Computed values

r2SCAN+rVV10 run on parallel bilayer of MoSe2 on WSe2 with its upper layer shifted 5/12 of the cell's long diagonal from AbA AbA stacking, sites lettered from the bottom, anions in capitals, strained to a common lattice, AbA BcB is at 1/3 (remark: not checked against measurements) finished: energy relative to AbA BcB stacking = 8.64 meV per unit cell, interlayer distance between facing atomic planes = 3.326 Å, ΔV (top vacuum − bottom vacuum) = -63.5 mV
HSE06-D3(BJ) on r2SCAN+rVV10 geometries run on bilayer MoS2 (0° twist, halfway between AbA BcB and AbA CaC), biaxial strain ε = +2%, site order: bottom to top, uppercase = anion (remark: not checked against measurements; sensitive to the layer spacing, which this method didn't relax) finished: energy relative to AbA BcB stacking = 25.80 meV per unit cell